Na4KH5 [R-3m] | PBEsol | static dielectric constant: 9.6
CaPdCu [Imma, No. 74] | r2SCAN | density of states within about 0.2 eV of the Fermi level: 0.288 states/eV per atom | Drude plasma energy (mean over directions): 4.434 eV | resistivity times mean free path, ρλ (mean over directions): 18.04 10⁻¹⁶ Ω m²